DFT results

At the r2SCAN+rVV10 level, LaTiAs₂ (lanthanum titanium arsenide) in Fd3̄m shows a calculated density of 6.24 g/cm³, a decomposition energy (negative if stable) of 120 meV/atom, a cohesive energy E_c of 5.16 eV/atom and a density of states at the Fermi energy of 0.53 per eV per atom.
According to DFT-r2SCAN, NbMnB2 in Pnma has a total magnetic moment per atom of 0.00 μB per atom.
At the DFT-r2SCAN level, AuAsO₃ in Pnna shows a compression modulus of 17 GPa.
At the DFT-r2SCAN level, Sc2InN2 in P63/mmc shows a theoretical band-gap energy of 0.00 eV.
At the r2SCAN+U level, NiLiOF in Pmmn shows a compression modulus of 112 GPa.
At the DFT-r2SCAN level, CaTi2Te5 in P-1 shows a total magnetic moment per atom of 0.00 μB per atom.
At the r2SCAN+U level, NiIn3O6 in P21/c shows a volume per atom of 11.4 Å³/atom.
According to r2SCAN+rVV10, Bi₂MgSnO₈ (bismuth magnesium tin oxide) in Imm2 has a volume per atom of 12.5 Å³/atom.
According to r2SCAN+rVV10, MgSb₂S₄ in C2/m has a calculated density of 3.64 g/cm³, a decomposition energy (negative if stable) of 9 meV/atom and a cohesive energy E_c of 3.52 eV/atom.
According to DFT-r2SCAN, SrV2O4Se2 in P-1 has a ΔE_f of -2.20 eV/atom.
According to r2SCAN+rVV10, Zr2TiO6 in P21/c has a total magnetic moment per atom of 0.00 μB per atom.
According to r2SCAN+rVV10, MgBe8C3N2 in P-3m1 has a calculated density of 2.71 g/cm³, a decomposition energy (negative if stable) of 11 meV/atom and a cohesive energy E_c of 5.32 eV/atom.
According to DFT-PBEsol, Sr₂CoRh intermetallic in R3m has a ΔE_f of -0.04 eV/atom.
According to DFT-r2SCAN, GaSi₅ (gallium silicide) in R3̄m has a total magnetic moment per atom of 0.00 μB per atom.
According to DFT-r2SCAN, LuGaO (lutetium gallium oxide) in C2/c has a volume per atom of 16.0 Å³/atom.
At the r2SCAN+DMFT at 600 K level, LiCa6Ni3O12 in R32 (double counting: following, kelvin: 600) shows a minimum of the magnetic-ion character at the VBM and at the CBM (DMFT, 0 if gapless or if the gap is set by a wide band) of 0.00 %.
At the r2SCAN+rVV10 level, Al₂BiSb (aluminum bismuth antimonide) in R3̄m shows a theoretical band-gap energy of 0.32 eV.
According to DFT-r2SCAN, Nb₅Co₃ intermetallic in P4/mmm (remark: the magnetic order is undecided) has a maximum local magnetic moment of 1.73 μB, a magnetization of 0.51 T, an abs(P(E_F)) of 22 % and an energy advantage of parallel spin alignment over the best alternative arrangement of 0.0 meV per magnetic atom.
At the DFT-r2SCAN level, BaGeO2 in P-1 shows a ΔE_f of -2.30 eV/atom.
According to r2SCAN+rVV10, Fe₂CuAuP₂ (iron copper gold phosphide) in Cm (remark: the magnetic order is undecided) has a total magnetic moment per atom of 0.06 μB per atom.
According to DFT-r2SCAN, a (2 1 1)-oriented surface of MgAl₂O₄ (magnesium aluminum oxide) in I4̄ has a surface formation energy of 1.62 J m⁻². In the lab, MgAl2O4 (spinel, Fd-3m) shows a mean surface energy of 1.8 J/m² (surface enthalpy, average over faces, derived indirectly, oxide melt solution calorimetry).
At the DFT-r2SCAN level, a (1 0 1)-oriented surface of Mo₄CP₂ in Pbam shows a vacuum work function of 4.45 eV.
At the r2SCAN+rVV10 level, the (211) surface of cubic BaCl2 in Fm-3m shows a surface formation energy of 0.44 J m⁻².
At the DFT-r2SCAN level, Sc₃ZrN (scandium zirconium nitride) in P6₃/mmc shows a ΔE_f of -0.85 eV/atom.